Computed values

compound; space group; system; functional; remark; E_form [eV atom⁻¹]
Pb2SnHgTe4 (lead tin mercury telluride); Cmmm; -; TM; doubtful: it includes the strain energy of another functional's geometry; -0.24
Zr-Pt-In-Ga compound Zr4PtIn2Ga; I4mm; -; DFT-HSE06; doubtful: it includes the strain energy of another functional's geometry; -0.60
MgLa2FeSe6; R-3; -; DFT-HSE06; doubtful: it includes the strain energy of another functional's geometry; -1.32
Pd2InTe (palladium indium telluride); P-6m2; -; OFR2; -; -0.45
Sc-Zr-Cu compound ScZr3Cu4; I4/mmm; I4/mmm order with 42% unlike pairs; GAM; doubtful: it includes the strain energy of another functional's geometry; -0.02
C6BrI2N3O6; C2; -; HSE06+D3(BJ); doubtful: it includes the strain energy of another functional's geometry; 0.08
SrAg2SiO3Se; P1; -; DFT-PBEsol; doubtful: it relaxed to a cell whose proportions differ from the given one's by over 8%; -1.59
C5H9Cl4Hg2NO2; P1; -; SevenNet-0+D3(BJ) (machine-learned potential); -; -0.54
Ti2SiN; R-3m; -; RPA@r²SCAN; -; -1.08
InGa3PAs3; P3m1; -; DFT (LDA); doubtful: it includes the strain energy of another functional's geometry; -0.27
Ba3GeS4; P4/mmm; -; DFT (LDA); doubtful: it includes the strain energy of another functional's geometry; -1.64
Zr3Ni2Cu; Cmmm; -; DFT-PBEsol; -; -0.28
Cu-Zn-In compound Cu5Zn4In; P4/mmm; -; r²SCAN+SOC; doubtful: it includes the strain energy of another functional's geometry; -0.06
Cs4RbKSb2 (cesium rubidium potassium antimonide); P-6m2; -; TPSS; doubtful: it includes the strain energy of another functional's geometry; -0.42
K4SnPb3Br12 (potassium tin lead bromide); I4/m; -; DFT-r2SCAN; -; -1.49
RbNaMgCdBi2; Pmm2; -; DFT (LDA); -; -0.41
Co-Pt-Rh-Al compound CoPtRh3Al3; P4mm; -; DFT-r2SCAN; -; -0.69
Ca2CdSbBi; Cmc21; -; MACE-MPA-0 (machine-learned potential); -; -0.73
KTaO2 (potassium tantalum oxide); P63/mmc; -; MACE-MPA-0 (machine-learned potential); -; -2.03
Ru-Co-Cu-Al compound RuCo2CuAl4; R-3m; -; MACE-MPA-0 (machine-learned potential); -; -0.52
Mg-Ni-Li compound Mg2NiLi; Fm-3m; -; r²SCAN-L; -; -0.11
Ag2InBS4; I-4; -; AM05; doubtful: it includes the strain energy of another functional's geometry; -0.30
Hf5CrN6 (hafnium chromium nitride); C2/m; -; DFT-r2SCAN; not the ground state; -1.66
Ta-Co-Ir-Al compound Ta4Co3Ir3Al6; C2; -; MS-B86bl; doubtful: it includes the strain energy of another functional's geometry; -0.36